First-principles data

formula	system	functional	remark	result
non-crystalline InGaZnO4 carrying 6.9 OH per nm² of surface	Ga atom (in C2H5Ga; bonded to C, and to 3 O of the surface) of the adsorbed product of the step O-H* + O-GaEt2* → (O)2GaEt* + C2H6 (earlier: GaEt3 binds at O-H and loses Et as C2H6), coverage 0.86 × 10¹⁴ cm⁻²	r2SCAN ΔSCF on r2SCAN+rVV10 geometries	its lab check passed, but had no case like this; one small patch, and a learned potential made the glass; the surface is metastable, as it has a lower form; its calibration, in a metal, may not carry over; the product may have lower forms	core-level Ga 2p3/2 binding energy (from the vacuum level of the adsorbate-free surface, calibrated to one measured line) 1122.10 eV
H_i defect in amorphous In-Ga-Zn oxide, cation ratio In:Ga:Zn = 2:1:3	Δμ = 0 relative to ½H2, EF = CBM, sample 5 with 162 atoms	HSE06 (relaxed in HSE06)	a learned potential made the glass; the activation energy is too high, to judge by measurements	lowest formation energy plus long-range migration barrier (charge +1) 0.24 eV